{"compound": "gaseous SiF2ClI⁻", "system": "doublet, anion of: chlorodifluoroiodosilane", "method": "ωB97X-D3(BJ)", "smallest angle subtended at silicon by its fluorine and iodine neighbours [deg]": 96, "maximum F-Si-I angle [deg]": 97}
{"compound": "the second transition state in the aqueous oxidation of the Ge-Si bond of Ge(SiH3)(OH)2-SiH3 (a cluster model of SiGe) by ClO⁻", "system": "3 further explicit waters, etchant at 1 mol/L, multistep oxidation; at this point: Ge-O forms, Ge-Si breaks and O-Cl breaks", "method": "ωB97M-V/SMD//B3LYP-D4", "Wiberg bond index of the Ge–Si bond to the leaving group": 0.72, "net atomic charge of the germanium centre from intrinsic atomic orbitals [e]": 0.80, "IAO-derived partial atomic charge on the Si being displaced [e]": 0.62, "Wiberg index of the developing Ge···O bond": 0.12}
{"compound": "the reaction SiCl* → Cl* + Si* on Ni/Si-terminated NiSi(111)", "method": "RPBE//rev-vdW-DF2", "energy barrier for the surface reaction from the adsorbed initial state [eV]": 0.76}
{"compound": "bare Cu(111)", "system": "reaction AlMe2(OiPr) → AlMe(OiPr)* + Me* (AlMe2(OiPr) = isopropoxodimethylaluminium), 0.88 nm² cell, gas at 10 Pa", "method": "transition-state theory on rev-vdW-DF2//r2SCAN+rVV10", "remark": "this method missed its lab check on sticking probabilities; the product can fall back, so it assumes a further step that takes 1 s", "log10 of the site-normalised net rate (s⁻¹) at 150 °C, parallel reactions not considered": -3.5, "log10 of the site-normalised net rate (s⁻¹) at 250 °C, parallel reactions not considered": -5.6, "log10 of the site-normalised net rate (s⁻¹) at 350 °C, parallel reactions not considered": -7.0, "log10 of the site-normalised net rate (s⁻¹) at 450 °C, parallel reactions not considered": -8.0}
{"compound": "clean (0001) facet of Ru", "system": "reaction MoCl5 → MoCl4* + Cl* at a full inhibitor layer of butanethiol (bound by BuSH → C4H9S* + ½ H2; 5.7 per nm²), 1.57 nm² periodic slab model", "method": "r2SCAN+rVV10", "remark": "the inhibitors move aside, over an unknown barrier", "r‡(Mo–Cl) for the reacting atoms [Å]": 2.99, "r‡(Cl–Ru) for the reacting atoms [Å]": 2.42}
{"compound": "bulk HfF4", "space_group": "C2/c", "system": "etch reaction HfF4(s) + H(Me2amd)(g) → HfF3(Me2amd)(g) + HF(g) (Me2amd = N,N'-dimethylacetamidinate)", "method": "rev-vdW-DF2//r2SCAN+rVV10", "remark": "only r2SCAN+rVV10 has a lab check's verdict", "overall reaction energy, normalized per atom removed [eV]": 2.22}
{"compound": "amorphous InGaZnO_x (In/Ga/Zn molar ratio 2/1/1)", "system": "Ga atom (with a share of the trapped electrons; neighbours O at 1.84, 1.86 and 1.94 Å; nearest metal Ga at 2.47 Å; 2.68 Å from the defect) at an O vacancy holding one H (charge -1; as H on metal; the missing O was bonded to 1 In, 1 Ga and 2 Zn; nearest metals In at 1.8 Å, Zn at 2.0 Å, Zn at 2.3 Å, Ga at 2.7 Å and Ga at 3.5 Å)", "method": "DFT (r2SCAN)", "remark": "a learned potential made the glass; it may ionize in a larger cell; metals trap two of the electrons, and in HSE06 such forms are almost never as stable as charge +1", "gain ΔN_s in sphere-integrated s-state occupation, referenced to the same atom in the defect-free system": 0.11}
{"compound": "Al1 N1", "system": "(C_N + H_i) complex, charge 0, Cs symmetry, local vibrational mode: the only one, mainly a stretch of C-H", "method": "DFT (r2SCAN)", "vibrational frequency in the harmonic approximation [cm⁻¹]": 3066, "harmonic vibrational frequency of the deuterated defect (H → D) [cm⁻¹]": 2254, "vibrational frequency in the harmonic approximation with the defect's C labelled as ¹³C rather than ¹²C [cm⁻¹]": 3057}
{"compound": "B1 N1", "space_group": "F-43m, cubic", "system": "Ru_B center", "method": "r2SCAN with HSE06 band edges", "ZPL energy for hole capture by the 0 charge state [eV]": 3.53, "reorganisation energy λ for hole capture by a centre of charge 0 [eV]": 0.61, "⟨ħω⟩ (h⁺ capture, initial q = 0) [meV]": 112, "lower bound on the Huang–Rhys factor S for hole capture in charge state 0": 5.5, "classical hole capture barrier (q = 0) [eV]": 3.48, "luminescence band width at 300 K for capture of a hole by the defect with charge 0 [eV]": 0.62}
{"compound": "unpassivated Ir(111) surface", "system": "reaction SiH4 → SiH3* + H* (dissociative adsorption), 1.02 nm² simulation cell", "method": "r2SCAN+rVV10", "remark": "other bonds change too", "zero-point energy correction to the reaction energy from the separated reactants to the product [eV]": -0.03}
{"compound": "Si2N2O (amorphous)", "system": "reaction Si-O + HBr → Si-Br + H-O of one molecule with one Si-O bond, one bond chosen as representative, 1.6 Å long, coordination 3 O + 1 N at the attacked Si and 2 Si at the leaving O, angle at that O 145°", "method": "transition-state theory on r2SCAN+rVV10", "remark": "not checked against measurements; a learned potential made the glass; other bonds change too; the attacked bond doesn't fully break; no tunnelling or back reaction", "log10 of the attempt frequency in s⁻¹ at 900 °C, including the zero-point energy factor": 12.8}
{"compound": "gaseous NbF5(OH2)", "system": "name: aquapentafluoroniobium", "method": "r2SCAN-D4//ωB97X-D3(BJ)", "remark": "not checked against measurements", "vertical IE [eV]": 12.86, "AIE (cation rearranges) [eV]": 11.53, "EA_v [eV]": 0.62, "EA_adiab [eV]": 1.29, "VDE of the anion [eV]": 2.10}
{"compound": "clean (110) facet of W", "system": "trimethylaluminium adsorbed on a full inhibitor layer of aniline (bound by aniline → C6H6N* + ½ H2; 2.0 per nm²), 1.48 nm² surface unit cell, gas-phase pressure of 10 Pa", "method": "transition-state theory on rev-vdW-DF2//r2SCAN+rVV10", "remark": "not checked against measurements; with estimated vibrations", "log10 of the equilibrium site occupancy (fraction of sites) by the intact molecule at 250 °C, neglecting reactions": -3.4}
{"compound": "Si2H6* → SiH3SiH2* + H* on the Si-terminated NiSi2(111) surface", "method": "harmonic transition-state theory on RPBE//rev-vdW-DF2", "log10 of the reverse rate constant in s⁻¹ at 300 °C, per site at unit coverages": 1.4, "log10 of the reaction probability per incident gas molecule at 300 °C": -10.4}
{"compound": "Si2 W1", "space_group": "I4/mmm, tetragonal", "system": "C11b-type, under equal biaxial tensile strains in (100), zero stress normal to the plane", "method": "DFT (r2SCAN)", "bond distance r_W–Si (bond with the largest elongation, ε_biaxial = 0%) [Å]": 2.612, "bond distance r_W–Si (bond with the largest elongation, ε_biaxial = 0.8%) [Å]": 2.635, "bond distance r_W–Si (bond with the largest elongation, ε_biaxial = 2%) [Å]": 2.670, "bond distance r_W–Si (bond with the largest elongation, ε_biaxial = 4%) [Å]": 2.730, "bond distance r_W–Si (bond with the largest elongation, ε_biaxial = 6%) [Å]": 2.794, "bond distance r_W–Si (bond with the largest elongation, ε_biaxial = 8%) [Å]": 2.860}
{"compound": "N on O's site in amorphous In-Ga oxide (In:Ga = 3:1)", "system": "at an O site originally bonded to In at 2.06 Å, In at 2.07 Å, In at 2.10 Å", "method": "HISS", "remark": "a learned potential made the glass; not checked against measurements, and a related check on crystals missed; a single hole may be bound too weakly; one site in one model", "E_c − ε(+/0) [eV]": 0.95, "E_c − ε(0/-) [eV]": -0.13, "ε(+/0) − E_v [eV]": 2.24, "ε(0/-) − E_v [eV]": 3.32}
{"compound": "reaction Cu(hfac)(vtms)(g) + 3 Al(CH3)3(g) → CuAl2(s) + Al(hfac)(CH3)2(g) + vtms(g) + 7/3 CH3CCH(g) + 35/6 H2(g)", "system": "hfac: hexafluoroacetylacetonate, vtms: vinyltrimethylsilane, SiC5H12", "method": "rev-vdW-DF2", "remark": "this method missed its lab check, putting depositions too far uphill", "E_elec(products) − E_elec(reactants) [eV]": 4.14, "thermodynamic driving force as ΔG of reaction at 200 °C, each gas at 1 bar [eV]": -0.01, "thermodynamic driving force as ΔG of reaction at 300 °C, each gas at 1 bar [eV]": -0.67, "thermodynamic driving force as ΔG of reaction at 400 °C, each gas at 1 bar [eV]": -1.34}
{"compound": "a-Ga2O3", "system": "O atom (bonded to 3 Ga; 3.67 Å from the defect) at interstitial H (charge -1; as a hydroxyl; nearest metals Ga at 2.4 Å, Ga at 2.6 Å, Ga at 2.7 Å, Ga at 2.8 Å and Ga at 2.9 Å)", "method": "DFT (r2SCAN)", "remark": "not checked against measurements; a learned potential made the glass; metals trap two of the electrons, and in HSE06 such forms are almost never as stable as charge +1; includes a lasting rearrangement of the glass; without the cell's charged background, about 0.2 eV higher per unit of positive charge; with the core hole its sign may differ", "O 1s binding energy shift in the initial-state approximation, relative to the O mean in the pristine film [eV]": -0.17, "O 1s binding energy shift without final-state effects, relative to the same atom in the absence of the defect [eV]": 0.16}
{"compound": "a-InGaZnO4 (low density, 4.75 g/cc)", "system": "O atom (bonded to 2 Ga and 1 Zn at 1.87 to 2.03 Å), defect-free, melt-quenched sample 5", "method": "HSE06 on r2SCAN geometries", "remark": "such values missed their lab check; a learned potential made the glass; the sign means little, as η is near 1", "¹⁷O NMR quadrupolar coupling parameter C_Q [MHz]": -5.29}
{"compound": "amorphous InGaZnO_x (In/Ga/Zn molar ratio 3/2/1)", "system": "O atom (bonded to 3 In and 1 Ga; 3.86 Å from the defect) at interstitial H (charge -1; as H on metal; nearest metals Zn at 1.8 Å, In at 1.9 Å, Ga at 2.9 Å, Zn at 3.1 Å and In at 3.1 Å)", "method": "DFT (r2SCAN)", "remark": "not checked against measurements; a learned potential made the glass; usually not the lowest form at this charge; without the cell's charged background, about 0.2 eV higher per unit of positive charge; with the core hole its sign may differ", "O 1s binding energy shift in the initial-state approximation, relative to the O mean in the pristine film [eV]": -0.32, "O 1s binding energy shift without final-state effects, relative to the same atom in the absence of the defect [eV]": -0.08}
{"compound": "AlCl3 adsorbed on Si(111), with one OH on each top Si atom", "system": "coverage 0.87 per nm², intact", "method": "r2SCAN+rVV10", "remark": "not checked against measurements; an idealized termination; counts from the monomer, though the vapour can be largely dimers", "ΔE_ads (negative means binding) [eV]": -1.93}
{"compound": "gaseous methyltrioxorhenium (ReO3Me)", "system": "Re atom (bonded to 3 O and C), single molecule in vacuum", "method": "RPBE ΔSCF on r2SCAN+rVV10 geometries", "remark": "its lab check passed, but lacked some of these elements; its calibration, in a metal, may not carry over; less sure for a transition metal in a compound", "binding energy E_b of the rhenium 4f7/2 level with respect to the vacuum level on a scale anchored to one measured peak [eV]": 52.32}
{"compound": "clean (110) facet of Mo", "system": "reaction Hf(NMe2)4 → Hf(NMe2)3* + NMe2* (Hf(NMe2)4 = tetrakis(dimethylamido)hafnium) at a full inhibitor layer of ethanol (bound by EtOH → C2H5O* + ½ H2; 5.9 per nm²), less one molecule per cell,, 1.54 nm² periodic slab model", "method": "rev-vdW-DF2//r2SCAN+rVV10", "remark": "not checked against measurements; the inhibitors move aside, over an unknown barrier; the reference layer relaxed to a lower form", "transition-state energy relative to the separated reactants [eV]": 2.24, "activation barrier from the adsorbed state [eV]": 2.79, "transition-state energy difference between the inhibited and uninhibited surfaces (inhibited − uninhibited, each at its best site) [eV]": 4.98}
{"compound": "a 4-atom Co cluster on monolayer WS2", "system": "lowest flat-lying form", "method": "r2SCAN+rVV10", "shortest intracluster Co–Co distance [Å]": 2.69, "closest contact with a surface S atom [Å]": 1.98, "Bader charge transfer from the cluster to the support (positive when the cluster loses electrons) [e]": 1.55, "net Hirshfeld spin moment of the cluster [μ_B]": 4.3, "cluster–substrate binding energy excluding the relaxation of the detached cluster (positive = bound) [eV]": 5.10}